{"formula": "Hf2N2Se", "sg": "Immm", "xc": "WC", "mh* (harmonic average over directions) [m₀]": 0.357}
{"formula": "Ba2OS", "sg": "R-3m", "xc": "r2SCAN", "volume [Å3/atom]": 27}